| formula | symmetry | theory | formation energy [eV/atom] |
|---|---|---|---|
| Mo2ZrSiC4 | P3m1 | DFT (r2SCAN) | 0.0 |